Simulation summary

- Hf2N2Te (P-3m1, trigonal): r2SCAN meta-GGA (remark: with most of the surface rearranged) mean specific surface energy of the Wulff polyhedron 0.72 J m-2, dominant facet family's share of the equilibrium crystal shape (ECS) area 65 %, flatness of the Wulff construction 1.2, elongation of the equilibrium crystal habit 1, equilibrium morphology sphericity 0.86, formation energy of a 5 nm nanoparticle -1.529 eV/atom
- La3Ti2N6 (I4/mmm): r2SCAN meta-GGA (remark: with most of the surface rearranged) mean specific surface energy of the Wulff polyhedron 1.10 J m-2, dominant facet family's share of the equilibrium crystal shape (ECS) area 47 %, flatness of the Wulff construction 1, elongation of the equilibrium crystal habit 1.05, equilibrium morphology sphericity 0.94, formation energy of a 5 nm nanoparticle -1.504 eV/atom
- Sc21KTe32 (P2/m, monoclinic): r²SCAN+rVV10 mean specific surface energy of the Wulff polyhedron 0.25 J m-2, dominant facet family's share of the equilibrium crystal shape (ECS) area 67 %, flatness of the Wulff construction 4.35, elongation of the equilibrium crystal habit 1.07, equilibrium morphology sphericity 0.62, formation energy of a 5 nm nanoparticle -1.301 eV/atom
- Na3Fe5O9 (C2/c): r²SCAN+U mean specific surface energy of the Wulff polyhedron 0.95 J m-2, dominant facet family's share of the equilibrium crystal shape (ECS) area 29 %, flatness of the Wulff construction 1.46, elongation of the equilibrium crystal habit 1.19, equilibrium morphology sphericity 0.89, formation energy of a 5 nm nanoparticle -1.659 eV/atom
- Ba4Hf3O8(O2)2 (C2/m): r²SCAN+rVV10 mean specific surface energy of the Wulff polyhedron 0.92 J m-2, dominant facet family's share of the equilibrium crystal shape (ECS) area 52 %, flatness of the Wulff construction 2.08, elongation of the equilibrium crystal habit 1.01, equilibrium morphology sphericity 0.79, formation energy of a 5 nm nanoparticle -3.085 eV/atom
- Al2Ti4Te (P4/nmm, tetragonal): r2SCAN meta-GGA mean specific surface energy of the Wulff polyhedron 1.08 J m-2, dominant facet family's share of the equilibrium crystal shape (ECS) area 46 %, flatness of the Wulff construction 2.04, elongation of the equilibrium crystal habit 1, equilibrium morphology sphericity 0.83, formation energy of a 5 nm nanoparticle -0.314 eV/atom
- Ta41Sb6Se10 (C2): r2SCAN meta-GGA mean specific surface energy of the Wulff polyhedron 0.67 J m-2, dominant facet family's share of the equilibrium crystal shape (ECS) area 70 %, flatness of the Wulff construction 4.85, elongation of the equilibrium crystal habit 1.03, equilibrium morphology sphericity 0.61, formation energy of a 5 nm nanoparticle -0.119 eV/atom
- LiTl8YCu6F24 (Pm-3): r2SCAN meta-GGA mean specific surface energy of the Wulff polyhedron 0.39 J m-2, flatness of the Wulff construction 1, elongation of the equilibrium crystal habit 1
- ZrCr2Te4 (P21/m, monoclinic): r²SCAN+rVV10 mean specific surface energy of the Wulff polyhedron 0.56 J m-2, dominant facet family's share of the equilibrium crystal shape (ECS) area 32 %, flatness of the Wulff construction 1.36, elongation of the equilibrium crystal habit 1.13, equilibrium morphology sphericity 0.88, formation energy of a 5 nm nanoparticle -0.548 eV/atom
- Ca5KSb3 (P4/nmm, tetragonal): r²SCAN+rVV10 mean specific surface energy of the Wulff polyhedron 0.48 J m-2, dominant facet family's share of the equilibrium crystal shape (ECS) area 45 %, flatness of the Wulff construction 1.77, elongation of the equilibrium crystal habit 1, equilibrium morphology sphericity 0.87, formation energy of a 5 nm nanoparticle -0.829 eV/atom
- Re2MoCa2O12 (C2/c, monoclinic): r2SCAN meta-GGA mean specific surface energy of the Wulff polyhedron 0.30 J m-2, dominant facet family's share of the equilibrium crystal shape (ECS) area 68 %, flatness of the Wulff construction 1.55, elongation of the equilibrium crystal habit 1.23, formation energy of a 5 nm nanoparticle -2.306 eV/atom
- Co2Lu2I (P63/mmc, hexagonal), face: (0 0 1): r2SCAN meta-GGA mean specific surface energy of the Wulff polyhedron 0.62 J m-2, dominant facet family's share of the equilibrium crystal shape (ECS) area 64 %, flatness of the Wulff construction 3.59, elongation of the equilibrium crystal habit 1, equilibrium morphology sphericity 0.72, area fraction of {0001} facets in the Wulff shape 64 %
- Sc13Ge16 (Cmcm, orthorhombic): r2SCAN meta-GGA (remark: with most of the surface rearranged) mean specific surface energy of the Wulff polyhedron 0.61 J m-2, dominant facet family's share of the equilibrium crystal shape (ECS) area 62 %, flatness of the Wulff construction 2.98, elongation of the equilibrium crystal habit 1.17, equilibrium morphology sphericity 0.71, formation energy of a 5 nm nanoparticle -0.649 eV/atom
- PbO2 (I41/amd): r2SCAN meta-GGA (remark: with most of the surface rearranged) mean specific surface energy of the Wulff polyhedron 0.64 J m-2, dominant facet family's share of the equilibrium crystal shape (ECS) area 53 %, flatness of the Wulff construction 1, elongation of the equilibrium crystal habit 1.24, equilibrium morphology sphericity 0.90, formation energy of a 5 nm nanoparticle -0.803 eV/atom
- Ga13Cs3As10 (R-3, rhombohedral): r²SCAN+rVV10 mean specific surface energy of the Wulff polyhedron 0.66 J m-2, dominant facet family's share of the equilibrium crystal shape (ECS) area 26 %, flatness of the Wulff construction 1, elongation of the equilibrium crystal habit 1.08, equilibrium morphology sphericity 0.95, formation energy of a 5 nm nanoparticle -0.304 eV/atom
- Ru6Sc8SrBaSb2 (P4mm, tetragonal): r2SCAN meta-GGA mean specific surface energy of the Wulff polyhedron 0.61 J m-2, dominant facet family's share of the equilibrium crystal shape (ECS) area 73 %, flatness of the Wulff construction 4.97, elongation of the equilibrium crystal habit 1, equilibrium morphology sphericity 0.62, formation energy of a 5 nm nanoparticle -0.607 eV/atom
- In5N4 (R3m, rhombohedral): r²SCAN+rVV10 (remark: with most of the surface rearranged) mean specific surface energy of the Wulff polyhedron 1.09 J m-2, dominant facet family's share of the equilibrium crystal shape (ECS) area 48 %, flatness of the Wulff construction 1.72, elongation of the equilibrium crystal habit 1, equilibrium morphology sphericity 0.84, formation energy of a 5 nm nanoparticle 0.060 eV/atom
- OsCdO4 (Cmmm, orthorhombic): r2SCAN meta-GGA (remark: with most of the surface rearranged) mean specific surface energy of the Wulff polyhedron 0.73 J m-2, dominant facet family's share of the equilibrium crystal shape (ECS) area 58 %, flatness of the Wulff construction 1.17, elongation of the equilibrium crystal habit 1.01, equilibrium morphology sphericity 0.92, formation energy of a 5 nm nanoparticle -1.066 eV/atom
- Au2La8CsGe2As5Te2 (R-3m, rhombohedral): r²SCAN+rVV10 mean specific surface energy of the Wulff polyhedron 0.75 J m-2, dominant facet family's share of the equilibrium crystal shape (ECS) area 47 %, flatness of the Wulff construction 1.91, elongation of the equilibrium crystal habit 1, formation energy of a 5 nm nanoparticle -1.340 eV/atom
- NaCuO2 (Pnnm): r²SCAN+U mean specific surface energy of the Wulff polyhedron 0.74 J m-2, dominant facet family's share of the equilibrium crystal shape (ECS) area 43 %, flatness of the Wulff construction 1.78, elongation of the equilibrium crystal habit 2.06, equilibrium morphology sphericity 0.78, formation energy of a 5 nm nanoparticle -1.036 eV/atom
- Y5Lu2N6F2 (R-3m, rhombohedral), face: (1 0 13): r²SCAN+rVV10 mean specific surface energy of the Wulff polyhedron 0.67 J m-2, dominant facet family's share of the equilibrium crystal shape (ECS) area 67 %, flatness of the Wulff construction 4.5, elongation of the equilibrium crystal habit 1, equilibrium morphology sphericity 0.61, formation energy of a 5 nm nanoparticle -2.337 eV/atom
- Cr3Sb5O16 (C2/c): r²SCAN+U mean specific surface energy of the Wulff polyhedron 0.83 J m-2, dominant facet family's share of the equilibrium crystal shape (ECS) area 53 %, flatness of the Wulff construction 2.36, elongation of the equilibrium crystal habit 1.16, formation energy of a 5 nm nanoparticle -1.787 eV/atom
- K5As4 (P21/c, monoclinic): DFT (PBEsol) mean specific surface energy of the Wulff polyhedron 0.17 J m-2, dominant facet family's share of the equilibrium crystal shape (ECS) area 25 %, flatness of the Wulff construction 1.26, elongation of the equilibrium crystal habit 1.31, equilibrium morphology sphericity 0.90, formation energy of a 5 nm nanoparticle -0.297 eV/atom
- HfMgGd3KO8 (P-421m, tetragonal): r2SCAN meta-GGA mean specific surface energy of the Wulff polyhedron 0.60 J m-2, dominant facet family's share of the equilibrium crystal shape (ECS) area 67 %, flatness of the Wulff construction 4.36, elongation of the equilibrium crystal habit 1, equilibrium morphology sphericity 0.63, formation energy of a 5 nm nanoparticle -3.268 eV/atom
- face-centered cubic Hf: r2SCAN meta-GGA mean specific surface energy of the Wulff polyhedron 1.81 J m-2, flatness of the Wulff construction 1, elongation of the equilibrium crystal habit 1, equilibrium morphology sphericity 0.97, formation energy of a 5 nm nanoparticle 0.400 eV/atom
- hollandite TiO2 (I4/m): r2SCAN meta-GGA mean specific surface energy of the Wulff polyhedron 0.54 J m-2, dominant facet family's share of the equilibrium crystal shape (ECS) area 70 %, flatness of the Wulff construction 1, elongation of the equilibrium crystal habit 1.98, equilibrium morphology sphericity 0.83, formation energy of a 5 nm nanoparticle -3.199 eV/atom; vs experiment: TiO2 (rutile, P42/mnm): mean surface energy = 2.2 J/m² (calorimetry)
- Mn12Tl3Al14 (P4/mmm): r2SCAN meta-GGA (remark: with most of the surface rearranged) mean specific surface energy of the Wulff polyhedron 0.57 J m-2, dominant facet family's share of the equilibrium crystal shape (ECS) area 73 %, flatness of the Wulff construction 5.08, elongation of the equilibrium crystal habit 1, equilibrium morphology sphericity 0.61, formation energy of a 5 nm nanoparticle -0.118 eV/atom
- rock-salt LaTe (Fm-3m): r²SCAN+rVV10 mean specific surface energy of the Wulff polyhedron 0.57 J m-2, dominant facet family's share of the equilibrium crystal shape (ECS) area 100 %, flatness of the Wulff construction 1, elongation of the equilibrium crystal habit 1, equilibrium morphology sphericity 0.81, formation energy of a 5 nm nanoparticle -1.665 eV/atom
- Bi4Mo12W30Rb (P4/mmm, tetragonal): r2SCAN meta-GGA mean specific surface energy of the Wulff polyhedron 0.65 J m-2, dominant facet family's share of the equilibrium crystal shape (ECS) area 83 %, flatness of the Wulff construction 9.47, elongation of the equilibrium crystal habit 1, equilibrium morphology sphericity 0.45
- In5CuS8 thiospinel: r²SCAN+rVV10 mean specific surface energy of the Wulff polyhedron 0.51 J m-2, dominant facet family's share of the equilibrium crystal shape (ECS) area 77 %, flatness of the Wulff construction 1, elongation of the equilibrium crystal habit 1, equilibrium morphology sphericity 0.88, formation energy of a 5 nm nanoparticle -0.653 eV/atom
- Cu5Re2O10 (P-1): r2SCAN meta-GGA mean specific surface energy of the Wulff polyhedron 0.24 J m-2, dominant facet family's share of the equilibrium crystal shape (ECS) area 38 %, flatness of the Wulff construction 1.23, elongation of the equilibrium crystal habit 1.18, equilibrium morphology sphericity 0.87, formation energy of a 5 nm nanoparticle -1.092 eV/atom
- CrBiPbO4 (P42/m, tetragonal): r2SCAN meta-GGA mean specific surface energy of the Wulff polyhedron 0.72 J m-2, dominant facet family's share of the equilibrium crystal shape (ECS) area 31 %, flatness of the Wulff construction 1, elongation of the equilibrium crystal habit 1.08, equilibrium morphology sphericity 0.95, formation energy of a 5 nm nanoparticle -1.589 eV/atom